First-principles data

Compound; Space group; Case; Method; Result
ordered AlP0.25As0.5Sb0.25; R3m, no. 160; ε = +1% along [0001], all other strain components zero; MACE-MPA-0 (machine-learned potential); lowest zone-centre optic mode frequency (negative when imaginary) 53.64 1/cm
ZrMo3N4; P-3m1, no. 164; -; PBEsol; "elastic constant C33 760.3 GPa; elastic constant C44 261.9 GPa; ν_VRH 0.234; polycrystalline longitudinal elastic wave velocity v_l 8.482 km/s; isotropic aggregate V_S 4.997 km/s; Debye temperature from elastic constants 758.2 K"